{"formula": "Ir", "sg": "Fm-3m", "case": "solute Mn on the (111) surface, unreconstructed, with the B step (close-packed, with a triangular microfacet), on the vicinal (332) surface with terraces 12.5 Å wide, one Mn per 8.1 Å of step, with Mn as an adatom on the terrace, in an hcp hollow", "xc": "r2SCAN+rVV10 on rescaled PBEsol geometries", "magnetic moment of Mn [μB]": 4.1}